We ran B3PW91 on RbMgInBr₆ (rubidium magnesium indium bromide) in P312 and found that its V/N is 37.1 Å^3/atom. When FrCdCl₃ (francium cadmium chloride) in Pm-3m is calculated with PBEsol+D3(BJ)+SOC, the me* is 0.24 m_0. When Ti₂GaC (titanium gallium carbide) in R3m is calculated with HSE12s, the theoretical VBM–CBM gap is 0.00 eV. In the lab, TiCo2Al (Fm-3m) shows a saturation moment per atom of 0.177 μB (L2_1). When Heusler TiCo2Al in Fm-3m is calculated with DFT-LDA, the magnetic moment is 0.13 Bohr magnetons per atom.